{"formula": "gallium arsenide (GaAs)", "case": "point defect Cd_Ga, charge -1, atom: As with 3 Ga at 2.41 Å and 1 Cd at 2.58 Å, 2.6 Å from the defect", "xc": "HSE06 ΔSCF on r²SCAN geometries", "remark": "such values missed their lab check; one k-point can split like atoms by about 0.3 eV", "core-level As 3d binding-energy shift (relative to the perfect crystal) [eV]": -0.61}
{"formula": "Al2O3 on In0.5Ga0.5As(001) (As-term.)", "case": "As atom (bonded to 1 As at 2.49 Å, 1 Ga at 2.53 Å and 2 In at 2.67 Å; 2.4 Å from the defect's centre; 6.9 Å into the In0.5Ga0.5As from the interface) at a Ga vacancy (charge +1; 8.4 Å into the In0.5Ga0.5As from the interface) in a stack", "xc": "r²SCAN ΔSCF on HSE06 geometries", "remark": "atoms' shifts narrowly missed their lab check; one small model of the interface; the alloy is an ordered stand-in; atoms move off their sites", "core-level As 3d binding-energy shift (relative to the same atom without the defect) [eV]": 0.54}
{"formula": "CuAu-type In0.5Ga0.5As", "case": "nearest-neighbor Zn_Ga–H_i pair, In and Ga in alternate (001) planes (the real alloy is mostly random), charge 0, atom: As with 1 Zn at 2.39 Å, 1 Ga at 2.45 Å and 2 In at 2.61 Å, 2.4 Å from the defect", "xc": "PBEsol ΔSCF on r²SCAN geometries", "remark": "such values missed their lab check; one k-point can split like atoms by about 0.3 eV", "core-level As 3d binding-energy shift (relative to the perfect crystal) [eV]": -0.16}
{"formula": "cubic BAs", "sg": "F-43m", "case": "Be on B's site next to a vacancy of As, charge 0, atom: As with 3 B at 2.06 to 2.09 Å and 1 Be at 2.18 Å, 2.2 Å from the defect", "xc": "PBEsol ΔSCF on r²SCAN geometries", "remark": "such values missed their lab check; one k-point can split like atoms by about 0.3 eV", "core-level As 3d binding-energy shift (relative to the perfect crystal) [eV]": -0.60}